According to LDA, germanium-doped wurtzite ZnO (2.08% of the cation sites) with 2.08% compensating cation vacancies (cell and ions relaxed to zero stress, single Zn46GeO48 SQS cell) (remark: not checked against measurements) has a longitudinal wave velocity along the c axis at constant electric displacement of 6.39 km/s.

At the rev-vdW-DF2 level, the band of the O-H stretch of hydrogen-bonded OH bonded to In and Zr (one mode per cell) at the reacting site before the step O-ZrCl3* + H2O → O-ZrCl2(OH)* + HCl (earlier: ZrCl4 binds at O-H and loses Cl as HCl) on amorphous InGaZnO4 with 6.9 OH per nm² (1.2 nm² cell) (remark: one small patch, and a learned potential made the glass; other bonds also changed, which the equation doesn't show) shows an average bond length for the stretching mode of 1.046 angstrom.

At the r²SCAN level, the recoil ejection of SiHCl from the surface of hydrogen-terminated silicon (100)-(2×1) with singly capped dimer atoms, modified by adding 2.5 × 10¹⁴ cm⁻² of HCl (COM kick to SiHCl along the outward normal, 2 Si-Si bonds to slab, group's Si at depth 3.12 Å from topmost atom, A_cell = 1.18 nm², T = 0 K) (remark: this method missed its lab check on differences between elements' cohesive energies) shows an energy required to fully detach neutral SiHCl without re-optimisation of either fragment of 4.62 eV.

According to r2SCAN+rVV10, monoclinic (P21/c) Hf0.5Zr0.5O2 with Ta on 12.5% of cation sites and N on 6.25% of anion sites (cell and ions relaxed to zero stress, single Hf14Zr14Ta4O60N4 SQS cell) has an ECN(O) of 3.4, a mean bond length around O of 2.126 angstrom, an ECN(N) of 3.8 and a mean bond length around N of 2.120 angstrom.

According to PBEsol on HSE06 geometries, the Sn_As defect in gallium arsenide (GaAs) (charge 0, spin 1/2, about C1 symmetry, nucleus: As with 4 Ga at 2.45 to 2.47 Å, 3.99 Å from the atom with the most spin) (remark: probably depends on the cell's size; sensitive to the k-mesh) has a N↑ − N↓ in the atom's Voronoi cell of 0.037 electrons.

At the r²SCAN level, the (Si_B + O_N) complex in h-boron nitride in P63/mmc, No. 194 (at the measured lattice, charge -2, C1 symmetry, atom: the defect's O, with 2 B as neighbours) shows an angle between two O–B bonds at the central oxygen atom of 139 degrees.

At the RPBE//rev-vdW-DF2 level, Ni(CH3C(O)CHC(CH2)O)(acac) adsorbed on Al-terminated NiAl(100) (acac: acetylacetonate) (remark: the same calculation in rev-vdW-DF2 missed its lab check; some starts fell apart, so it may be short-lived) shows an energy of formation from Ni(s), CH4(g), H2O(g) and H2(g) of 9.02 eV.

According to rev-vdW-DF2//r2SCAN+rVV10, the reaction W* + 4 CO(g) → W(CO)4(g) at the added W atom (originally bonded to 4 W) on adatom on W(110) (simulation cell with a 1.77 nm² cross-section parallel to the surface) (remark: not checked against measurements) has an overall energy of reaction per atom etched of -1.82 eV.

According to ωB97M-V/SMD//B3LYP-D4, the first intermediate in the cleavage of the Si–N bond of the SiBN cluster model SiF3-NHBH2 by HF in aqueous solution (3 further explicit waters, etchant at 1 mol/L, associative path; at this point: adduct) has a bond order (Wiberg) of the Si–N linkage to the departing fragment of 0.69, an IAO partial charge of the central Si of 2.02 e and an IAO charge on the leaving N of -0.97 e.

According to r2SCAN with HSE06 band edges, the Cr_i defect in ordered Ga0.75Al0.25P in P-43m, No. 215 (alloy with ordered site occupancies) (remark: a lower state may be missing) has a minimum stable charge state of 0.00 e.

According to r²SCAN, a regular Si-Si bond with added S near the interface of Si4O5N2 on Si(001) (0.1 Å into the amorphous Si4O5N2 from interface 2) (remark: one site in one model; one charge is only metastable; the passivant doesn't stay bonded at the defect; includes a wider rearrangement of the stack; the same calculation in HSE06 missed its lab check) has a (0/-1) charge transition level above the Si VBM of 1.80 eV, a (0/-2) charge transition level above the Si VBM of 1.30 eV and a (-1/-2) charge transition level above the Si VBM of 0.80 eV.

At the r²SCAN level, C substituting for O, with H added, near the a-Al2O3/a-InGaZnO4 interface (z = 6.9 Å into amorphous InGaZnO4, with z = 0 at interface 1) (remark: one site in one model; one charge is only metastable; includes a wider rearrangement of the stack; an unsure charge correction; its depth differs with its charge; the same calculation in HSE06 missed its lab check) shows a thermodynamic charge-state transition energy (+5/+4) measured from the valence band top of amorphous InGaZnO4 of 3.41 eV.

According to r2SCAN+rVV10, the reaction Si-Si + HCl → Si-Cl + H-Si of one molecule with one Si-Si bond in silicon-rich amorphous SiN:H containing 13 at.% hydrogen (modeled as Si52N56H16) (at one 2.43 Å bond picked for a low transition state, with the attacked Si bonded to 3 N and 1 Si, and the leaving Si to 1 H, 2 N and 1 Si at angles of 106°, 110° and 117° to the bond, with the molecule beside it, before it reacts) (remark: the glass is a bond-switching model) has a Si–Si distance between the attacked center and the leaving atom of 2.43 angstrom, a d(Si–Cl) between the attacked atom and the Cl from the molecule of 5.38 angstrom, a Cl(molecule)–H(transferred) distance of 1.33 angstrom and a r(leaving Si···transferred H) of 3.70 angstrom.

At the r2SCAN+rVV10 level, zinc blende GaN co-doped with 16.7% Ca and 8.33% Nb on the cation sites (cell and ions relaxed to zero stress, single Ga36Ca8Nb4N48 SQS cell) shows an ECN(Ga) of 3.9, a mean bond length around Ga of 1.956 angstrom, an ECN(Nb) of 3.9, a mean bond length around Nb of 1.951 angstrom, an ECN(Ca) of 3.9 and a mean bond length around Ca of 2.265 angstrom.

At the r²SCAN level, an O atom (bonded to 4 In at 2.08 to 2.30 Å) in indium zinc oxide (amorphous, 5 In per 1 Zn) (melt-quench model no. 4, without defects) (remark: such values missed their lab check; a learned potential made the glass) shows a C_Q(¹⁷O) of -2.55 MHz and an EFG asymmetry parameter η of 0.26.

At the harmonic transition-state theory on rev-vdW-DF2 level, the surface reaction RuCl2(CO)3* → RuCl(CO)3* + Cl* on the (110) face of CsCl-type RuSi with mixed Ru–Si termination and 6.2 preadsorbed CH3 per nm² (0.97 nm² of surface per periodic cell) (remark: this method missed its lab check on clean surfaces' barriers; the surface itself rearranges; the layer rearranges into a higher form than its reference, and a lower one may exist; an adsorbed state may be short-lived; the barrier may be too high, as the path starts above the reactants' lowest state; the saddle has no imaginary mode on a rigid slab; may be too fast, as any rise to the separated fragments isn't counted) shows a log10 of the rate constant of the forward reaction in s⁻¹ at 200 °C of 4.6, a log10 of the rate constant of the forward reaction in s⁻¹ at 300 °C of 6.0 and a log10 of the rate constant of the forward reaction in s⁻¹ at 400 °C of 7.0.

At the optB88-vdW//rev-vdW-DF2 level, the Langmuir–Hinshelwood reaction between Mo(NH2)Cl5* and H* giving Mo(NH2)Cl4* and HCl* on Mo/N-terminated beta-Mo2N(001) (remark: this method puts whole depositions too far uphill) shows a ΔE_rxn (species adsorbed separately) of -0.99 eV.

At the DD-PBE0 on HSE06 geometries level, the (Y_Hf + F_O) complex in polar orthorhombic hafnium oxide in Pca21, No. 29 (charge +1, spin 1/2, on the O site with 3 Hf at a mean 2.10 Å, about C1 symmetry, nucleus: Y with 6 O at 2.19 to 2.36 Å and 1 F at 2.20 Å, part of the defect, 2.36 Å from the atom with the most spin) (remark: the electron may be partly the host's own; the isotropic part lacks core polarization) shows a ⁸⁹Y Fermi contact coupling a_iso of 1.75 MHz and an A_dip(⁸⁹Y) (A∥ = A_iso + 2A_dip) of -0.53 MHz.

According to harmonic transition-state theory on optB88-vdW//rev-vdW-DF2, the elementary step SiCl2CH3* + * → CH3* + SiCl2* on Si-terminated Mo5Si3(110) (remark: the same calculation in rev-vdW-DF2 missed its lab check on barriers) has a log10 of the rate constant of the forward reaction in s⁻¹ at 200 °C of -0.4, a log10 of the rate constant of the forward reaction in s⁻¹ at 300 °C of 1.9, a log10 of the rate constant of the forward reaction in s⁻¹ at 400 °C of 3.6 and a base-10 logarithm of the per-site reverse rate constant in s⁻¹ at 300 °C and unit coverages of 0.9.

At the r2SCAN+rVV10 level, a loss peak (mostly the bend of OH bonded to Hf and Si) in the infrared difference spectrum (after less before, reacting groups only, field normal to the surface, 20 cm-1 line width) of the step O-HfCl3* + tBuOH → O-HfCl2(OtBu)* + HCl (earlier: HfCl4 binds at O-H and loses Cl as HCl) on SiO2(101) (α-cristobalite, 4.9 single silanols/nm²) (cell covering 1.6 square nanometres) (remark: such values missed their lab check in r2SCAN+rVV10; the product may have lower forms) shows a wave number (harmonic) of 1131 cm^-1.

At the LDA on r2SCAN+rVV10 geometries level, a substrate-free ZrO2 film 6 cation layers thick, cut parallel to the (001) plane of the monoclinic P21/c crystal (unpassivated slab, 2×1 in-plane supercell, 1 Ce in place of Zr per 54 Å², dopants mid-slab) (remark: not checked against measurements) shows a Ce solution energy with fluorite CeO2 as the Ce source and monoclinic ZrO2 as the sink of 0.482 eV per Ce and a vacuum-level step change abs(ΔE_vac(doped) − ΔE_vac(undoped)) of 0.07 eV.

At the HISS level, Sb on Y's site in cubic Y2O3 in Ia-3 (on the Y site with 6 O neighbours at a mean 2.28 Å, net spin 0 μB at charge -2 and 1 μB at charge -3) (remark: it has rearranged away from the named sites; one charge is never the lowest (negative U); such values missed their lab check) shows an E_opt (vertical), electron photoionization to the conduction band from charge -3 of 2.39 eV.

According to HSE06, the Cr_La defect in hexagonal lanthanum oxide in P-3m1, No. 164 (charge -2, spin 5/2, about C1 symmetry, nucleus: O with 3 La at 2.35 to 2.36 Å and 1 Cr at 2.63 Å, 2.63 Å from the atom with the most spin) (remark: this charge is never the stable one; the ground state is unsure) has an isotropic hyperfine parameter a for ¹⁷O of -4.65 MHz, an A_dip(¹⁷O) (A∥ = A_iso + 2A_dip) of -0.31 MHz, a ¹⁷O NQCC of -1.58 MHz, an EFG asymmetry parameter η of 0.52, a N↑ − N↓ in the atom's Voronoi cell of 0.041 electrons and a s-orbital spin population in the atom's PAW sphere of 0.002 electrons.

At the ωB97X-D3(BJ) level, the reactant complex of the gas-phase protolysis Ir(cod)Cp + HCl → Ir(cod)Cl + CpH (singlet; cod: 1,5-cyclooctadiene) shows a separation of the hydrogen and carbon atoms between which the reaction forms a bond of 2.66 angstrom and a MBO of the H–C bond that forms in the reaction of 0.00.